α-quartz germanium dioxide (space group #152), nitrogen at the oxygen position neighboring nitrogen at the oxygen position, charge +1, spin 1/2, about C1 symmetry, nucleus: O with 2 Ge at 1.73 to 1.74 Å, 3.84 Å from the atom with the most spin; HSE06 hybrid DFT; ¹⁷O A-tensor eigenvalue of smallest magnitude: 0.51 MHz; ¹⁷O A-tensor eigenvalue of intermediate magnitude: 0.52 MHz; ¹⁷O principal hyperfine coupling constant (largest in magnitude): -8.08 MHz; core correction A1c to the ¹⁷O Fermi-contact hyperfine coupling: 2.26 MHz
HfO2 (space group Pca21), C on O's site next to Sc on Hf's site, charge 0, spin 1/2, on the O site with 3 Hf at a mean 2.10 Å, about C1 symmetry, nucleus: O with 3 Hf at 2.04 to 2.12 Å, 2.65 Å from the atom with the most spin; HSE06 hybrid DFT (remark: this charge is never the stable one; the electron may be partly the host's own); ¹⁷O A-tensor eigenvalue of smallest magnitude: -6.35 MHz; ¹⁷O A-tensor eigenvalue of intermediate magnitude: -6.56 MHz; ¹⁷O principal hyperfine coupling constant (largest in magnitude): -18.8 MHz; core correction A1c to the ¹⁷O Fermi-contact hyperfine coupling: 2.85 MHz